Calculated properties

When the gas-phase reaction Si(CH3)2(N(CH3)2)2 + Si(NH2)4 → Si(CH3)2(N(CH3)2)(NHSi(NH2)3) + HN(CH3)2 (second reactant: a molecular model of an amino group; surface modeled: silicon nitride) is calculated with r²SCAN-D4//ωB97X-D3(BJ) (remark: not checked against measurements), the ΔHr(T = 298 K) is -16.0 kJ/mol.
We ran ωB97M-V//PBE0-D3(BJ) on the gas-phase reaction GeH3(iPr) → GeH2 + C3H8 (remark: not checked against measurements) and found that its 298 K reaction enthalpy is 124.3 kJ/mol, its ΔG_rxn at 298 K and 1 bar is 80 kJ/mol, its ΔG_rxn at 500 K and 1 bar is 49 kJ/mol and its ΔG_rxn at 700 K and 1 bar is 20 kJ/mol.
We ran ωB97M(2)//PBE0-D3(BJ) on the gas-phase reaction SiH2(NHtBu)2 + H2O → SiH2(NHtBu)(OH) + tBuNH2 (remark: not checked against measurements) and found that its 298 K reaction enthalpy is -41.4 kJ/mol.
When the gas-phase oxidative addition Rh(C2H4)(acac) + H2O → RhH(C2H4)(acac)(OH) (acac: acetylacetonate) is calculated with PW6B95-D3(BJ)//ωB97X-D3(BJ) (remark: the same calculation in ωB97M-V missed its lab check on transition metals' reaction enthalpies; a species has a lower, rearranged form), the ΔHr(T = 298 K) is -19.5 kJ/mol.